Computed values

gas-phase reaction e + LaCl3(NH3) → LaCl2(NH3) + Cl⁺ + 2e
functional: CCSD(T)//ωB97X-D3(BJ)
remark: not checked against measurements
reaction threshold energy from thermochemistry at 0 K: 18.43 eV

amorphous ZrO2, one Ar atom, at one cell's lowest site, centred 2.13 Å from the nearest atom of the undisturbed glass, closest contact Ar to O 2.62 Å, at rest
functional: r2SCAN+rVV10
remark: a learned potential made the glass
Bader effective charge of argon: -0.03 e
largest atomic displacement u_max (glass atoms only): 0.51 angstrom
glass-network distortion energy ΔE_dist: 0.48 eV

zb-AlN:Zn,Hf with Zn on 16.7% and Hf on 16.7% of cation sites, stress-free, Al32Zn8Hf8N48 SQS supercell, one configuration
functional: r2SCAN+rVV10
Al effective coordination number: 4.0
average bond length of Al: 1.899 angstrom
Hf effective coordination number: 4.0
average bond length of Hf: 2.037 angstrom
Zn effective coordination number: 3.9
average bond length of Zn: 2.040 angstrom

rock salt ZnO with Be on 4.17% of the cation sites, stress-free, one quasi-random Zn46Be2O48 cell
functional: r2SCAN+rVV10
volume per cation site: 19.18 Å3

metal-ferroelectric-metal stack of (111)-oriented Pca2_1 Hf0.5Zr0.5O2 and Ir(111) electrodes at zero bias, fcc iridium strained onto a cation-ordered film of 6 cation planes, sharp-interface monodomain model, polarization relative to the cubic CaF₂-type structure, first plane at the tail of the polarization vector
functional: r2SCAN+rVV10
remark: not checked against measurements
layer-resolved density of states at E_F for cation layer 1: 0.053 per eV per cation
layer-resolved density of states at E_F for cation layer 2: 0.0031 per eV per cation
layer-resolved density of states at E_F for cation layer 3: 0.00018 per eV per cation
layer-resolved density of states at E_F for cation layer 4: 0.00021 per eV per cation
layer-resolved density of states at E_F for cation layer 5: 0.0041 per eV per cation
layer-resolved density of states at E_F for cation layer 6: 0.074 per eV per cation

silicon, substitutional silver, charge 0, spin 1/2, about Cs symmetry, nucleus: Si with 3 Si at 2.33 to 2.35 Å and 1 Ag at 2.47 Å, with the most spin, mean of 2 alike
functional: PBEsol on HSE06 geometries
remark: not the lowest state that a search found; not HSE06's ground state; may be spin-contaminated; sensitive to the k-mesh
spin-up minus spin-down electron count in the atom's Voronoi cell: 0.184 electrons

CCHCC(C)O* → CCHC* + CCO* on Ir(211)
functional: r2SCAN+rVV10//rev-vdW-DF2
remark: not checked against measurements
reaction energy with each species adsorbed separately: -0.46 eV

bilayer of WSSe (S-W-Se from the bottom) on WSe2 sliding from AbA BaB to AbA CbC stacking, site letters run upward, cations lowercase and anions uppercase, layers constrained to equal in-plane lattice constants
functional: rev-vdW-DF2
remark: not checked against measurements
lattice constant: 3.265 angstrom
change in the vacuum-to-vacuum electric potential difference, top minus bottom: -14.7 mV
switchable 2D polarization (half the absolute change in out-of-plane dipole moment per unit area): 0.065 pC/m

wurtzite AlN containing 16.7 at.% dysprosium relative to total cations, σ = 0, Al40Dy8N48 SQS (one configuration), homogeneous P reversal, wurtzite → h-BN-like → inverted wurtzite
functional: r2SCAN+rVV10
remark: not checked against measurements
switching barrier E_b: 250.7 meV per formula unit
ΔE between final and initial polarization states, E_final − E_initial, with dopants kept on their original sites: 5.7 meV per formula unit
spontaneous polarization P_s (half the switched charge along c): 121.0 μC/cm²

Al(CH3)2Cl_ad → Al(CH3)2_ad + Cl_ad on Al-terminated γ-TiAl (110)
functional: r2SCAN+rVV10//rev-vdW-DF2
remark: the same calculation in rev-vdW-DF2 missed its lab check; the slab's lower magnetic state isn't used; the top lies below the separated reactants or products
intrinsic activation energy of the surface step, from the adsorbed reactant: 0.25 eV
transition-state energy referenced to the vapour-phase reactant: -1.24 eV

tellurium vacancy in free-standing single-layer GaTe
functional: r2SCAN+rVV10
remark: such values missed their lab check
double donor level (2+/1+) above E_v: -0.28 eV
double donor level (2+/1+) below E_c: 2.12 eV
CTL (+2/+1) w.r.t. vacuum: -5.81 eV
donor level (1+/0) above E_v: -0.02 eV
donor level (1+/0) below E_c: 1.87 eV
CTL (+1/0) w.r.t. vacuum: -5.56 eV

gas-phase reaction AlCl3(NHMe2) → AlCl3 + HNMe2
functional: a collision-limit estimate on ωB97M(2)//PBE0-D3(BJ)
remark: not checked against measurements
log10 of an upper bound on the high-pressure rate constant in s⁻¹ at 200 °C: -1.6
log10 of an upper bound on the high-pressure rate constant in s⁻¹ at 300 °C: 1.9
log10 of an upper bound on the high-pressure rate constant in s⁻¹ at 400 °C: 4.3

the gas-phase dissociative ionization e⁻ + VEtCl3 → VCl3 + C2H5⁺ + 2 e⁻
functional: r2SCAN-D4//ωB97X-D3(BJ)
remark: not checked against measurements
reaction threshold energy from thermochemistry at 0 K: 10.11 eV

O-vacancy defect with H and F added, near the a-HfO2/a-InGaZn4O7 heterointerface, in the amorphous InGaZn4O7, 0.6 Å away from interface 1
functional: HSE06 hybrid DFT
remark: one site in one model; one charge is only metastable; this method missed its lab check
E_t − E_v (+2/+1), a-InGaZn4O7: 5.49 eV

non-crystalline As2Se3, reaction As-Se + H2O → As-OH + H-Se of one molecule with one As-Se bond, one site chosen for a low-lying TS, d(As–Se) = 2.52 Å, ∠As–Se–As = 87°, 3 Se on the attacked As, 2 As on the leaving Se
functional: r2SCAN+rVV10
remark: barely checked against measurements; a learned potential made the glass; probably about 0.2 eV too low, to judge by coupled cluster on molecules; includes a lasting rearrangement of the glass
ΔE‡ (relative to the separated gas molecule and glass): 0.48 eV

single V atom on freestanding 1T-SnS2 monolayer with one S vacancy in the top S layer, adatom site after deposition from below
functional: r2SCAN+rVV10
net atomic charge of V from Bader analysis: 1.27 e
local magnetic moment on the V atom from Hirshfeld partitioning: 2.29 Bohr magnetons
total magnetic moment: 3 Bohr magnetons
shortest V–S interatomic distance: 2.25 angstrom
shortest V–Sn interatomic distance: 2.75 angstrom

Ru(EtCp)2 adsorbed on bare β-Mo2N(001), not dissociated, surface concentration 0.69E14 cm-2
functional: r2SCAN+rVV10
remark: partly dissociated, with a bond stretched by over 18%; the surface is metastable, as it has a lower form
shortest Ru-Mo bond length between adsorbate and surface: 2.69 angstrom
shortest C-Mo bond length between adsorbate and surface: 2.23 angstrom
shortest Ru-N bond length between adsorbate and surface: 2.11 angstrom
shortest H-Mo bond length between adsorbate and surface: 2.06 angstrom
largest change in Ru–C bond distance upon adsorption: 1.909 angstrom
largest change in d(C–C) from the free to the adsorbed molecule: 0.068 angstrom

an O vacancy in a stack of monoclinic HfO2(010) between W(110) electrodes, 4.2 Å from the electrode's outer plane at interface 1, in the monoclinic HfO2, at a site bonded to 3 Hf, 9.4×10¹³ per cm²
functional: LAK
remark: one site in one model
defect-to-electrode electron transfer (Bader charge analysis): 0.00

Nb_4/h-BN monolayer, no reaction with the surface
functional: HSE06+D3(BJ)//r2SCAN+rVV10
remark: the same calculation in r2SCAN+rVV10 missed its lab check
energy of the heaped or upright form less the flat-lying form: 0.49 eV

isolated neutral Cl–Co atom pair, lowest electronic state found, relative to the separated-atom limit
functional: scalar-relativistic r2SCAN
remark: not checked against measurements
energy relative to the separated atoms at R = 0.5 Å: 880.4 eV
energy relative to the separated atoms at R = 0.6 Å: 503.7 eV
energy relative to the separated atoms at R = 0.7 Å: 277.4 eV

NiAl (Pm-3m), free-standing 1.21 nm thick (110) film, 6 atomic layers, 300 K, current along [001]
functional: PBEsol on rescaled r2SCAN geometries
remark: not checked against measurements
Sharvin conductance per unit width with E_F shifted by -0.2 eV: 15.6 G₀/nm
Sharvin conductance per unit width with E_F shifted by -0.1 eV: 16.5 G₀/nm
Sharvin conductance per unit width with E_F shifted by +0.1 eV: 14.9 G₀/nm
Sharvin conductance per unit width with E_F shifted by +0.2 eV: 14.3 G₀/nm

La3Ni2B2N3 (I4/mmm, #139), r2SCAN lattice parameters and atomic positions
functional: LAK
average Fermi velocity: 5.31 ×10⁵ m/s

elementary step SiBrCH3* + * → SiCH3* + Br* on tetragonal WSi2(112) with Si termination
functional: harmonic transition-state theory on RPBE//rev-vdW-DF2
log10(k_f/s⁻¹) at 200 °C: 10.0
log10(k_f/s⁻¹) at 300 °C: 10.4
log10(k_f/s⁻¹) at 400 °C: 10.7
log10 of the site-normalized backward rate constant in s⁻¹ at unit coverages, 300 °C: 6.5

monoclinic HfO2 (P21/c), interstitial Fe
functional: DD-RSH-CAM
remark: a lower state may be missing; a further charge may be stable; this method missed its lab check
lowest stable net charge: -2 e

F-covered Al(111) (0.9 F atoms per nm² on the terrace), etch step *AlF + *F → AlF2(g) (the Al is an adatom, and takes F from the terrace), cell area 1.10 nm²
functional: RPBE//r2SCAN+rVV10
remark: not checked against measurements; the initial surface has a lower form; the open-shell product is less sure
reaction energy including product desorption: 1.03 eV

InGaZnO4 quenched into the amorphous state at 270 K ps⁻¹, In atom (bonded to 5 O; 2.98 Å from the defect) at interstitial H (charge -1; as a hydroxyl; nearest metals In at 2.6 Å, In at 2.7 Å, Ga at 2.8 Å, In at 2.8 Å and In at 3.0 Å)
functional: r2SCAN meta-GGA
remark: such values missed their lab check, which had only other elements; a learned potential made the glass; metals trap two of the electrons, and in HSE06 such forms are almost never as stable as charge +1; includes a lasting rearrangement of the glass; the sign means little, as η is near 1
¹¹⁵In nuclear quadrupole coupling constant (C_Q): -145 MHz
electric-field-gradient (EFG) asymmetry η: 0.92

C (Fd-3m), in tension along [100], other stresses relaxed
functional: DFT (PBEsol)
true stress at 15% tensile strain: 133.1 GPa
true stress at 17.5% tensile strain: 149.6 GPa
true stress at 20% tensile strain: 164.0 GPa
true stress at 22.5% tensile strain: 176.6 GPa
true stress at 25% tensile strain: 187.5 GPa
true stress at 27.5% tensile strain: 196.6 GPa

Ni3P (I-4), r2SCAN structure
functional: DFT (PBEsol)
average Fermi velocity: 2.39 ×10⁵ m/s

an adlayer of SiH on Rh(111), 1.01 nm² cell
functional: rev-vdW-DF2
remark: the surface itself rearranges
work function Φ at 11.9 nm⁻²: 4.22 eV
q_Bader per adsorbate (average, 11.9 nm⁻²): 0.71 e

amorphous In-Zn-O with In:Zn = 1:5, O atom (bonded to 4 Zn; 3.52 Å from the defect) at an O vacancy holding one H (charge +1; as H on metal; the missing O was bonded to 1 In and 3 Zn; nearest metals Zn at 1.9 Å, Zn at 2.0 Å, In at 2.4 Å, Zn at 2.8 Å and Zn at 3.1 Å)
functional: r2SCAN meta-GGA
remark: not checked against measurements; a learned potential made the glass; without the cell's charged background, about 0.2 eV higher per unit of positive charge; with the core hole its sign may differ
O 1s binding energy shift without final-state effects, relative to the O average in the defect-free film: 0.76 eV
ΔE_B(O 1s, initial state) with respect to the same site in the defect-free cell: 0.38 eV

otherwise clean GaN(10-10), reaction NH3(g) + H* → NH2* + H2(g) (exchange with a surface group; the molecule's H atom bonds to the surface group's H atom, and the rest of the molecule stays on the surface) at a surface Ga atom, 1.32 nm² cell
functional: ωB97M-V//r2SCAN+rVV10
remark: not checked against measurements
ΔE‡ (from the adsorbed state): 1.90 eV
ΔE‡ measured from the infinitely separated reactants: 0.20 eV
reverse reaction barrier relative to the adsorbed product state: 0.55 eV

amorphous Al2O3 surface bearing 7.2 OH groups per nm², butyltrihydroxysilane adsorbed, supercell area of 1.11 nm²
functional: transition-state theory on HSE06-D3(BJ)//r2SCAN+rVV10
remark: not checked against measurements; one patch of a glass that a learned potential made; the slab has a lower form
Arrhenius E_des for intact molecular desorption at 250 °C: 1.96 eV
log10(k_des/s⁻¹) for molecular desorption at 150 °C: -2.2
log10(k_des/s⁻¹) for molecular desorption at 250 °C: 2.3
log10(k_des/s⁻¹) for molecular desorption at 350 °C: 5.3
log10(k_des/s⁻¹) for molecular desorption at 450 °C: 7.5